We ran PBEsol+DMFT on monoclinic BaLaFeAsO6 in Cm, #8 and found that its long-time d-shell moment in the paramagnet (maximum over sites) is 3.803 μB and its maximum equal-time d-shell moment is 3.831 μB. We ran PBEsol+DMFT on Cu2MnZrS4 in Fmm2 and found that its long-time d-shell moment in the paramagnet (maximum over sites) is 4.650 μB and its maximum equal-time d-shell moment is 4.690 μB. When K2NiF4-type distrontium ruthenate (15 GPa) is calculated with PBEsol+DMFT, the long-time d-shell moment in the paramagnet (maximum over sites) is 0.630 μB, the maximum equal-time d-shell moment is 1.659 μB and the quasiparticle mass enhancement is 1.668. We ran PBEsol+DMFT on orthorhombic Fe5Ir in Cmmm, #65 and found that its long-time d-shell moment in the paramagnet (maximum over sites) is 2.066 μB and its maximum equal-time d-shell moment is 2.492 μB. We ran PBEsol+DMFT on trigonal HfWNbC3 in P3m1, #156 and found that its long-time d-shell moment in the paramagnet (maximum over sites) is 0.045 μB, its maximum equal-time d-shell moment is 1.649 μB and its quasiparticle mass enhancement is 1.023. We ran PBEsol+DMFT on tetragonal NbZrTi2O8 in P422, #89 and found that its long-time d-shell moment in the paramagnet (maximum over sites) is 0.908 μB and its maximum equal-time d-shell moment is 1.515 μB. When Sc2Ni2Zn in Immm (-2.25% biaxial strain in the (010) plane, other dimensions held) is calculated with PBEsol+DMFT, the long-time d-shell moment in the paramagnet (maximum over sites) is 0.029 μB, the maximum equal-time d-shell moment is 0.983 μB and the quasiparticle mass enhancement is 1.073. When tetragonal HgCoC4N4Se4 in I-4, #82 ((001) biaxial strain, ε = +1.6%) is calculated with PBEsol+DMFT, the long-time d-shell moment in the paramagnet (maximum over sites) is 2.788 μB and the maximum equal-time d-shell moment is 2.839 μB. When trigonal AgCo4Ni3 in P3m1, #156 ((0001) biaxial strain, ε = -2.25%) is calculated with PBEsol+DMFT, the long-time d-shell moment in the paramagnet (maximum over sites) is 0.797 μB, the maximum equal-time d-shell moment is 1.619 μB and the quasiparticle mass enhancement is 2.130. We ran PBEsol+DMFT on tetragonal TiMn2Fe5 in I4/mmm, #139 ((001) biaxial strain, ε = +1.5%) and found that its long-time d-shell moment in the paramagnet (maximum over sites) is 3.065 μB and its maximum equal-time d-shell moment is 3.375 μB. When CaCo5 in P6/mmm (+3.6% shear strain between [11-20] and [1-100]) is calculated with PBEsol+DMFT, the long-time d-shell moment in the paramagnet (maximum over sites) is 0.927 μB, the maximum equal-time d-shell moment is 1.603 μB and the quasiparticle mass enhancement is 2.626. When cubic LiTiIrSn in F-43m, #216 is calculated with PBEsol+DMFT, the long-time d-shell moment in the paramagnet (maximum over sites) is 0.000 μB and the maximum equal-time d-shell moment is 1.606 μB. We ran PBEsol+DMFT on monoclinic WTiTa2O8 in Cm, #8 (constrained to the WTiV2O8 lattice) and found that its long-time d-shell moment in the paramagnet (maximum over sites) is 0.031 μB, its maximum equal-time d-shell moment is 1.192 μB and its quasiparticle mass enhancement is 1.011. When B20 cobalt monogermanide in P213, #198 is calculated with PBEsol+DMFT, the long-time d-shell moment in the paramagnet (maximum over sites) is 0.124 μB, the maximum equal-time d-shell moment is 1.360 μB and the quasiparticle mass enhancement is 1.374. When monoclinic PdAgBr6 in C2/m, #12 is calculated with PBEsol+DMFT, the long-time d-shell moment in the paramagnet (maximum over sites) is 0.029 μB, the maximum equal-time d-shell moment is 0.990 μB and the quasiparticle mass enhancement is 1.003. We ran PBEsol+DMFT on tetragonal Fe4IrCd5 in P4/mmm, #123 and found that its long-time d-shell moment in the paramagnet (maximum over sites) is 2.411 μB and its maximum equal-time d-shell moment is 2.600 μB.